Within PBEsol+D3, CdZn5S6 [P3m1] is found to have a me* of 0.16 m₀.
LiAgB2Si2 [P-3m1] was studied in GGA-PBE, where its lattice parameter a equals 3.436 angstrom, its c equals 8.008 angstrom, its theoretical density equals 3.905 g/cm³ and its mean nearest-neighbor separation equals 2.253 angstrom.
Within MACE-MPA-0 (machine-learned potential), Fe2Pt2Pd3 [I4/mmm] is found to have an E_form of -0.10 eV per atom.
Within GGA-PBE, LiNbO3 [C2/m] (ε_biax = -1.5% in the (010) plane) is found to have a hole eff. mass (directional harmonic avg.) of 1.520 m₀, a strain energy of 2.244 meV atom⁻¹ and an average in-plane stress (σxx + σyy)/2 (tensile > 0) of -1.785 GPa.
Within PBE0@PBE, HfWO5 [Pmn21] (ε_biax = -0.5% in the (010) plane) is found to have a calculated smallest valence-to-conduction band gap at the same k-point of 3.053 eV.
Al3InP4 [P-43m] was studied in r2SCAN+D3(BJ), where its calculated Eg equals 2.06 eV.
Within r²SCAN, Li5CrF8 [R-3m] is found to have a highest spin moment of any atom of 2.870 μ_B.
Sn2BiTaO6 [P4/mmm] was studied in MACE-MPA-0 (machine-learned potential), where its E_form equals -1.58 eV per atom.
Within HSE, SiGe [P3m1] (at 3 GPa) is found to have a calculated smallest valence-to-conduction band gap at the same k-point of 1.239 eV.
Within SevenNet-l3i5 (machine-learned potential), a freestanding sheet of SnO (ε_biax = -1% in plane) (remark: without LO-TO splitting) is found to have a maximum zone-center phonon frequency (no LO-TO splitting) of 413 cm⁻¹.
Within GGA-PBE, HfZrGeSiO8 [I-4] (uniaxial strain ε = +2.25% along [100]) is found to have a V/N of 10.4 A^3/atom.
MoTaTe4 [P-6m2] was studied in rVV10, where its lowest Γ-point phonon frequency excluding acoustic modes (imaginary reported as negative) equals 20.64 cm⁻¹.